Computed values

HNEt2 adsorbed on bare TiN(100), coverage 0.86 per nm², intact
functional: rev-vdW-DF2
d_min(N_ads-Ti_surf): 2.38 Å

HNMe2 adsorbed on fluorinated anatase TiO2(101), with 5.2 terminal F and 5.2 bridging F per nm², coverage 0.86 per nm², intact
functional: r²SCAN+rVV10
d_min(N_ads-Ti_surf): 2.27 Å
largest adsorption-induced change in C-N bond length: 0.028 Å
largest adsorption-induced change in C-H bond length: -0.012 Å

N2 adsorbed on the TiSi2 (131) facet terminated by silicon and titanium (C54 structure, a axis shortest, c axis longest)
functional: rev-vdW-DF2
d_min(N–Ti), adsorbate N to surface Ti: 2.01 Å
nitrogen–nitrogen bond length in the adsorbate: 1.19 Å

NHMe2/Ti(0001) (bare surface), coverage 0.84 per nm², intact
functional: vdW-DF2
d_min(N_ads-Ti_surf): 2.31 Å